compound  system  functional  remark  Mo 3d5/2 binding energy (referenced to the Fermi level, calibrated to one measured line) [eV]  XPS chemical shift of Mo 3d5/2 from the substrate component [eV]
bare Mo(110)  surface Mo atom (bonded to H and 10 Mo, and to C of the adsorbate; level with the adsorbate-free surface's top heavy atom; one of 2 alike) beside intact adsorbed (2,4-dimethylpentadienyl)(ethylcyclopentadienyl)ruthenium, coverage 0.89 per nm²  PBEsol ΔSCF on r2SCAN+rVV10 geometries  its lab check passed, but had no case like this; partly dissociated, with a bond stretched by over 18%  227.77  -0.13